Simulation summary

According to r2SCAN meta-GGA, an O atom (neighbours Zn at 1.95 Å (which has 5 O), Zn at 2.00 Å (4 O), In at 2.05 Å (6 O); 3.69 Å from the defect) at an O vacancy holding one H (charge -1; as H on metal; the missing O was bonded to 1 In and 2 Zn; nearest metals Zn at 1.9 Å, In at 2.2 Å, Zn at 2.4 Å, Ga at 3.0 Å and Zn at 3.5 Å) in InGaZnO4 (amorphous) (remark: such values missed their lab check; a learned potential made the glass; metals trap two of the electrons, and in HSE06 such forms are almost never as stable as charge +1) has a quadrupole coupling C_Q of ¹⁷O of 4.47 MHz and a field-gradient asymmetry η of 0.46.

According to CCSD(T)//ωB97X-D3(BJ), the gas-phase dissociative ionization e⁻ + MoCl2(OMe) → MoCl(OMe)⁺ + Cl + 2 e⁻ (remark: not checked against measurements) has a thermochemical threshold energy at 0 K of 11.55 eV.

At the PBE0-D3(BJ) level, the gas-phase reaction Y(mmp)3 → Y(mmp)2 + mmp (mmp: 1-methoxy-2-methyl-2-propoxo) shows a shortest Y-O distance to the leaving ligand in the reactant of 2.109 Å, a longest Y-O distance to the leaving ligand in the reactant of 2.506 Å, a total Wiberg-Mayer bond order to the leaving ligand of 0.92, a Bader charge on the leaving ligand in the reactant of -0.75 e and an electronic dissociation energy to unrelaxed fragments of 557 kJ/mol.

At the HSE06 hybrid DFT level, polar orthorhombic (Pca2_1) ZrO2, Al on 6.25% of cation sites, Ce on 3.12% of cation sites, compensating O vacancies on 1.56% of O sites (zero external stress, random alloy modelled by one Zr29Al2CeO63 SQS) shows a mean static permittivity (at fixed strain) of 26.6, a static permittivity along the long axis a (at fixed strain) of 21.4, a static permittivity along b (at fixed strain) of 27.8 and a static permittivity along the polar axis c (at fixed strain) of 30.7.

At the optB88-vdW//rev-vdW-DF2 level, N/Ti-terminated TiN(100) with adsorbed CH3CHC (remark: the same calculation in rev-vdW-DF2 missed its lab check) shows a formation energy (against CH4(g) and H2(g)) of 3.71 eV.

According to RPBE, AlRu (Pm-3m, cubic) (under (112)[11-1] shear, all other stress components relaxed) (remark: the same calculation in r2SCAN missed its lab check; in r2SCAN an instability sets in before the peak) has an ideal shear strength (first peak of the true stress) of 18.2 GPa.

At the r2SCAN+rVV10 level, Sc/Ta co-doped orthorhombic Pbcn ZrO2 with 12.5% Sc and 12.5% Ta on the cation sites (zero external stress, random alloy modelled by one Zr24Sc4Ta4O64 SQS) (remark: not checked against measurements) shows a calculated band gap (counting any defect levels) of 4.61 eV.

At the DD-r2SCAN level, As on Si's site next to B on Si's site in diamond cubic Si (Fd-3m) (in its lowest form at each charge) shows a relaxation volume (charge 0) of -15.3 Å³, a slope of the formation energy with tensile biaxial strain in the (001) plane (charge 0) of 119 meV/%, a slope of the formation energy with tensile strain under uniaxial stress along [110] (charge 0, minimum over orientations) of 53 meV/% and a slope of the formation energy with tensile strain under uniaxial stress along [110] (charge 0, maximum over orientations) of 59 meV/%.

At the rev-vdW-DF2//r2SCAN+rVV10 level, an inhibitor layer of octylphosphonic acid (bound by OctPO3H2 → PC8H18O3* + ½ H2) on bare Cu(111) (1.48 nm² cell) (remark: r2SCAN+rVV10 missed its lab check on layers' densities and losses) shows a saturation coverage (until sites run out or further molecules gain over 1.4 eV less than the first) of 5.4 molecules per nm².

According to r2SCAN+rVV10//rev-vdW-DF2, Cl adatom on Mo(111) (remark: the same calculation in rev-vdW-DF2 missed its lab check on binding energies) has a harmonic free energy of adsorption at 10 Pa (200 °C) of -3.64 eV, a harmonic free energy of adsorption at 10 Pa (300 °C) of -3.44 eV and a harmonic free energy of adsorption at 10 Pa (400 °C) of -3.25 eV.

At the r2SCAN-D4//ωB97X-D3(BJ) level, the gas-phase dissociative electron attachment e⁻ + iPr-fmd → (CH3)2CHNCHNC(CH3)2⁻ + H (parent molecule: the neutral radical of the N,N'-diisopropylformamidinato ligand) (remark: not checked against measurements) shows a thermochemical threshold energy at 0 K of 1.41 eV.

At the scalar-relativistic r2SCAN level, the zinc–lead neutral-atom pair in isolation (most stable electronic state found within the spin-unrestricted approach) shows an expectation value of S² (0.8 Å apart) of 0.00, an expectation value of S² (0.9 Å apart) of 0.00, an expectation value of S² (1 Å apart) of 2.01, an expectation value of S² (1.1 Å apart) of 2.01, an expectation value of S² (1.2 Å apart) of 2.01 and an expectation value of S² (1.3 Å apart) of 2.01.

According to G0W0@r2SCAN + r2SCAN relaxation energies, an interstitial Al atom (Al_i) in alpha-Si3N4 (P31c, trigonal) (remark: a lower state may be missing; the host's gap may be too narrow; not converged with the cell's size; not checked against measurements) has a transition level above valence band (-2/-3) of 5.34 eV.

According to RPBE, S substituting for Al at the Σ3 (111)[1-10] symmetric tilt grain boundary in NiAl with the CsCl structure (0.57 nm² per solute atom) (remark: not checked against measurements) has a segregation energy from a substitutional site in bulk NiAl (negative if bound) (most stable site) of -0.71 eV.

At the DFT-LDA level, m-phase Hf0.5Zr0.5O2 (P21/c) with a titanium content of 3.12% of all cations (zero external stress, random alloy modelled by one Zr16Hf15TiO64 SQS) (remark: not checked against measurements) shows an energy relative to the polar Pca21 phase of -45.9 meV per formula unit.

According to HSE06 on r2SCAN+rVV10 geometries, Hf0.5Zr0.5O2:Ca (Pca2₁, 3.12% cation-site substitution, 1.56% of O sites vacant for charge balance) (lattice-matched to the polar phase's (001) plane under 0% biaxial strain, own minimum-energy orientation, cation disorder from a single Zr16Hf15CaO63 SQS) (remark: not checked against measurements) has a calculated band gap (counting any defect levels) of 5.11 eV.